{"formula": "cubic Pd3Pt", "sg": "Pm-3m", "case": "on the lattice of PtNi3", "xc": "LDA", "D(E) averaged from about 0.2 eV below to about 0.2 eV above E_F [states/eV per atom]": 1.301, "avg. Fermi velocity v_F [10⁵ m/s]": 3.995}